First-principles data

formula, symmetry, functional, log moment slope with log volume, hydrostatic bulk modulus [GPa]
orthorhombic Ti4FeRu, Amm2, r2SCAN meta-GGA, 5.65, 146
orthorhombic Mn6Co5Ga, Cmmm, r2SCAN meta-GGA, 0.54, 149
monoclinic Ni2VTe2Se, P21/m, r2SCAN+rVV10, 1.77, 26.2
rhombohedral VMnFe4Si2, R-3m, r2SCAN meta-GGA, 2.52, 243
tetragonal Ir2MnAl, P4/mmm, r2SCAN meta-GGA, 0.50, 231
hexagonal Nb2CrFe3, P63/mmc, r2SCAN meta-GGA, 2.23, 172
trigonal MnRhTeO6, P-31c, r2SCAN+U, 1.01, 107
tetragonal InIrO4, I41md, r2SCAN meta-GGA, 1.84, 205